| formula | system | functional | remark | energy measured from the phase-separated perovskites 0.5 CaTiO$_3$ + 0.5 LaGaO$_3$ [meV per formula unit] |
|---|---|---|---|---|
| perovskite CaTiO3 with 4 La for Ca and 4 Ga for Ti in 8 formula units | one quasi-random cell, stress-free | r²SCAN+rVV10 | not checked against measurements; the perovskite cell's tilts and polarity may come from its cation order | 40.9 |